DFT results

When an O atom (bonded to 2 In and 2 Zn; 3.38 Å from the defect) at interstitial H (charge -1; as H on metal; nearest metals Zn at 1.7 Å, Zn at 1.8 Å, Ga at 3.3 Å, In at 3.5 Å and In at 3.6 Å) in low-density amorphous InGaZnO₄ (5.24 g/cm³) is calculated with r²SCAN (remark: such values missed their lab check; a learned potential made the glass; usually not the lowest form at this charge; includes a lasting rearrangement of the glass), the electric quadrupole coupling constant C_Q of the O-17 nucleus is 4.27 MHz and the EFG asymmetry parameter η is 0.30.